crystal; system; method; remark; stable charge with the Fermi level at the VBM of Si0.75Ge0.25 [e]; stable charge with the Fermi level at the CBM of Si0.75Ge0.25 [e]
(V_O + H) complex near the SiO2/Si0.75Ge0.25(001) interface with Si0.75Ge0.25 coherently strained to Si; d_int = 0.3 Å (in Si0.75Ge0.25, from interface #1); HISS; "one site in one model; shallow levels aren't counted"; 1; -1